First-principles data

Crystal & Space group & Case & Method & Remark & WF [eV] & measured \\
\hline
ordered W$_{0.5}$Mo$_{0.5}$STe & Cm & atomically thin sheet, 3-layer-thick film & PBE+D3(BJ) & doubtful & 3.21 & - \\
gold thallium selenide (AuTlSe$_{2}$) & I-4m2 & (100) surface plane, 3.7 Å thick layer & r2SCAN+rVV10 & - & 5.61 & - \\
zirconium tin sulfide (ZrSnS$_{4}$) & P2/m & atomically thin sheet, 3-layer-thick film & DFT (LDA) & doubtful & 6.74 & - \\
E-phase NiTiSi & - & (001) surface plane, 10.4 Å thick layer & DFT-PBEsol & - & 4.01 & - \\
zirconium carbide (ZrC) & - & slab model of the (001) surface, ≈12 Å thick, Zr → Nb substitution at the outermost Zr sites & DFT-PBEsol & - & 3.91 & - \\
WTaS$_{2}$Se$_{2}$ & Pm & atomically thin sheet, 2-layer-thick film & DFT-PBEsol & doubtful & 5.55 & - \\
tantalum zirconium nitride (TaZrN) & P4/nmm & (100) surface plane, 7.7 Å thick layer & DFT-PBE & - & 3.34 & - \\
WC-type TaC & - & (11-20) surface plane, 7.6 Å thick layer & DFT-PBE & - & 3.99 & TaC (Fm-3m): work function = 3.8 eV \\
orthorhombic InS & Pnnm & (010) surface plane, 16.0 Å thick layer & DFT-PBEsol & - & 4.36 & - \\
niobium tungsten molybdenum silicide (NbWMoSi$_{6}$) & Fmm2 & (100) surface plane, 9.1 Å thick layer & PW91 & - & 3.98 & - \\
chromium iron telluride (CrFeTe$_{2}$) & P-3m1 & (10-10) surface plane, 3.5 Å thick layer & DFT-PBEsol & - & 4.51 & - \\
iron gallium nitride (Fe$_{2}$GaN$_{3}$) & Imm2 & (010) surface plane, 4.7 Å thick layer & DFT-PBE & doubtful & 5.62 & - \\
CoNi intermetallic & Fd-3m & (001) surface plane, 6.9 Å thick layer & DFT-PBEsol & - & 4.87 & - \\
AlB2-type ZrB2 & P6/mmm & (11-20) surface, 6.3 Å film & DFT-r2SCAN & - & 3.96 & ZrB2 (P6/mmm): work function = 3.6 eV (thermionic emission) \\
AsP & R3m & (11-20) surface plane, 16.3 Å thick layer & DFT-PBEsol & - & 4.86 & - \\
Ir2P & - & (111) film, about 10 Å thick, with Ru for the outermost Ir & revPBE & - & 4.42 & - \\
ordered Ta$_{0.5}$Nb$_{0.5}$N & Imm2 & (100) surface plane, 4.4 Å thick layer & DFT-PBE & - & 3.56 & - \\
TiAl & P4/nmm & (100) surface, 5.6 Å film & vdW-DF-cx & - & 3.27 & - \\
SiC & R-3m & (11-20) surface plane, 4.6 Å thick layer & DFT-PBEsol & - & 4.40 & SiC (4H, P63mc): work function = 4.5 eV \\
FePtNi$_{2}$ intermetallic & Pmmm & (110) surface plane, 8.4 Å thick layer & DFT (LDA) & - & 5.51 & - \\
rock-salt NbC & - & (001) surface plane, 11.1 Å thick layer & LDA+SOC & - & 4.06 & NbC (Fm-3m): work function = 4.02 eV (298 K) \\
Zr2CS MAX phase & P63/mmc & (11-20) surface, 5.1 Å film & DFT-PBEsol & - & 3.45 & - \\
CuAu-type BiNa & - & (110) surface plane, 9.7 Å thick layer & DFT-PBE & - & 3.10 & - \\
Hf$_{2}$Au intermetallic & I4/mmm & (001) surface plane, 5.8 Å thick layer & DFT-PBEsol & - & 4.01 & - \\
β-MoSi$_{2}$ & - & (11-20) surface plane, 8.4 Å thick layer & DFT-HSE06 & - & 4.30 & MoSi2 (I4/mmm): work function = 4.73 eV \\
Ni3Fe & - & (111) film, about 8 Å thick, with Pd for the outermost Ni & DFT-PBEsol & - & 5.25 & - \\
C40 CrSi$_{2}$ & P6$_{2}$22 & (0001) surface plane, 4.2 Å thick layer & DFT-PBE & doubtful & 4.29 & CrSi2 (P6222): work function = 3.7 eV \\
TiTaAl$_{2}$ intermetallic & Pmmm & (110) surface plane, 4.6 Å thick layer & DFT-PBEsol & - & 4.66 & - \\
orthorhombic MoB & - & (001) surface plane, 9.2 Å thick layer & WC & - & 4.37 & - \\
SrNiO2 & Cmcm & (001) surface, 5.6 Å film & DFT-PBEsol & - & 3.37 & - \\
dhcp Ag & - & (0001) surface plane, 11.8 Å thick layer & DFT (LDA) & - & 4.97 & Ag (phase not stated): work function = 4.64 eV (one particular crystal face) \\
gadolinium yttrium germanide (GdYGe$_{2}$) & Amm2 & (010) surface plane, 4.3 Å thick layer & DFT-r2SCAN & - & 3.65 & - \\